First-principles data

1. tetragonal Bi₈Pd₃La₄ (P-4m2, no. 115): r2SCAN+rVV10 occupation n_5d per La atom 2.1, occupation n_4f per La atom 0.2, occupied La 4f band center relative to the Fermi level -1.47 eV, occupation n_4d per Pd atom 9.3, occupied Pd 4d band center relative to the Fermi level -3.04 eV, occupation n_6s per Bi atom 1.7
2. tetragonal AlGa₂CuLa (I-4m2, no. 119): r2SCAN interband ε_2 averaged over 800–2500 nm 29
3. orthorhombic GaIrTi₂ (Cmmm, no. 65): r2SCAN average volume of titanium atoms by Bader partitioning 10.3 Å3, average volume of iridium atoms by Bader partitioning 22.8 Å3, average volume of gallium atoms by Bader partitioning 17.1 Å3
4. triclinic Ti₂O₉P₂ (P-1, no. 2): r2SCAN modulus of rigidity (G) 19.5 GPa, modulus of elasticity 47.3 GPa, Poisson's ratio 0.22, theoretical density 2.52 g cm⁻³, bulk modulus B 11.7 GPa, universal anisotropic index 11
5. YbMnGe (P-62m): r2SCAN average volume of ytterbium atoms by Bader partitioning 16.4 Å3, average volume of manganese atoms by Bader partitioning 16.5 Å3, average volume of germanium atoms by Bader partitioning 26.8 Å3
6. rhombohedral lanthanum gallate (R-3c, no. 167): r2SCAN shifted to the HSE06 gap energy at which direct absorption first reaches 1 per micrometre 5.66 eV, computed offset of the absorption onset above the band gap 0.19 eV, energy at which direct absorption first reaches 10 per micrometre 6.24 eV, 589 nm absorption coefficient due to k-conserving transitions 0.00 per μm, photovoltaic efficiency limit of a 0.5 μm film from direct optical transitions 0.0 %
7. trigonal NpTlNaF₆ (P-31c, no. 163): r2SCAN shifted to the HSE06 gap zero-frequency electronic refractive index 1.50, high-frequency dielectric constant 2.26, optical constant n at 589 nm 1.52, static electronic birefringence 0.014, Δn(589 nm) 0.014, Abbe number 57
8. monoclinic BiSr₆Sb₂P (P2₁/c, no. 14): r2SCAN+rVV10 average volume per atom 39.0 Å3/atom
9. rhombohedral InNb₃P₆O₂₄ (R3, no. 146): r2SCAN average volume of indium atoms by Bader partitioning 10.9 Å3, average volume of niobium atoms by Bader partitioning 8.8 Å3, average volume of phosphorus atoms by Bader partitioning 2.8 Å3, average volume of oxygen atoms by Bader partitioning 16.5 Å3
10. cubic PuURb₂O₆ (Fm-3m, no. 225): r2SCAN+U total magnetic moment per atom 0.40 μ_B/atom
11. tetragonal RhThLiGe₂ (I-4m2, no. 119): r2SCAN shortest Li–Ge distance 2.49 Å, shortest Rh–Ge distance 2.49 Å, shortest Th–Ge distance 3.22 Å
12. orthorhombic Ga₂NbTi (Amm2, no. 38): r2SCAN bulk resistivity times mean free path along the axis where the product is largest 14.8 ×10⁻¹⁶ Ω m²